Calculated properties

formula, space group, method, result
(NH4)2NaAlF6, Fm-3m, r2SCAN, electron effective mass mn* (density of states) 0.54 m₀; CB effective density of states at 300 K 9.8e+18 cm⁻³; energy of the next conduction band above the lowest one 3.39 eV; hole effective mass mh* 8.3 m₀; DOS effective mass m*_DOS (holes) 24 m₀; VB effective density of states at 300 K 2.9e+21 cm⁻³
Cs2CaYbBi2, P-4m2, r2SCAN+rVV10, electron effective mass mn* (density of states) 0.36 m₀; CB effective density of states at 300 K 5.4e+18 cm⁻³; energy of the next conduction band above the lowest one 0.21 eV; splitting of the top two valence bands 0.00 eV
trigonal TlAgTeF6, #143, r2SCAN, electron effective mass mn* (density of states) 1.8 m₀; CB effective density of states at 300 K 5.9e+19 cm⁻³; energy of the next conduction band above the lowest one 1.22 eV; hole effective mass mh* 12 m₀; DOS effective mass m*_DOS (holes) 18 m₀; VB effective density of states at 300 K 1.9e+21 cm⁻³
monoclinic Ca2InVO6, #14, r2SCAN, electron effective mass mn* (density of states) 3.1 m₀; CB effective density of states at 300 K 1.4e+20 cm⁻³; energy of the next conduction band above the lowest one 0.04 eV; hole effective mass mh* 4.7 m₀; DOS effective mass m*_DOS (holes) 13 m₀; VB effective density of states at 300 K 1.2e+21 cm⁻³